First-principles data

r2SCAN+rVV10 run on C₁₁H₁₈Cl₂N₄OZn (No. 2) finished: average QTAIM charge of N = -0.86 e, average QTAIM charge of H = 0.16 e, average QTAIM charge of Zn = 1.21 e, average QTAIM charge of C = 0.17 e, average QTAIM charge of O = -1.24 e, average QTAIM charge of Cl = -0.69 e
r²SCAN run on Al₃Co₄Sc (No. 123) finished: average QTAIM charge of Sc = 1.45 e, average QTAIM charge of Co = -1.67 e, average QTAIM charge of Al = 1.74 e
r2SCAN+rVV10 run on Pu₂RbS₈Sb (No. 8) finished: average QTAIM charge of Rb = 0.82 e, average QTAIM charge of Pu = 1.94 e, average QTAIM charge of Sb = 1.26 e, average QTAIM charge of S = -0.75 e
r²SCAN run on Hf6Co5Ni (Immm) finished: average QTAIM charge of Hf = 1.37 e, average QTAIM charge of Co = -1.36 e, average QTAIM charge of Ni = -1.39 e
r²SCAN run on Cu₂FePd₉ (No. 123) finished: average QTAIM charge of Fe = 0.87 e, average QTAIM charge of Pd = -0.16 e, average QTAIM charge of Cu = 0.30 e
r²SCAN run on CaGa₃Ge (No. 8) finished: average QTAIM charge of Ca = 1.39 e, average QTAIM charge of Ga = -0.19 e, average QTAIM charge of Ge = -0.81 e
r2SCAN+rVV10 run on C6H4Br2 (P21/c) finished: average QTAIM charge of C = -0.03 e, average QTAIM charge of H = 0.09 e, average QTAIM charge of Br = -0.09 e
r2SCAN+rVV10 run on Bi₂La₄Ru (No. 139) finished: average QTAIM charge of La = 1.27 e, average QTAIM charge of Ru = -1.60 e, average QTAIM charge of Bi = -1.74 e
r²SCAN run on AlGa₂Sr₈ (No. 12) finished: average QTAIM charge of Sr = 1.08 e, average QTAIM charge of Ga = -2.84 e, average QTAIM charge of Al = -2.97 e
r2SCAN+rVV10 run on Br₂N₂Sr (No. 12) finished: average QTAIM charge of Sr = 1.59 e, average QTAIM charge of N = -0.01 e, average QTAIM charge of Br = -0.79 e
r²SCAN run on CuNbO₃ (No. 2) finished: average QTAIM charge of Cu = 0.83 e, average QTAIM charge of Nb = 2.77 e, average QTAIM charge of O = -1.20 e
r²SCAN run on Ga₂Sn₂Y₅ (No. 64) finished: average QTAIM charge of Y = 1.56 e, average QTAIM charge of Ga = -1.93 e, average QTAIM charge of Sn = -1.97 e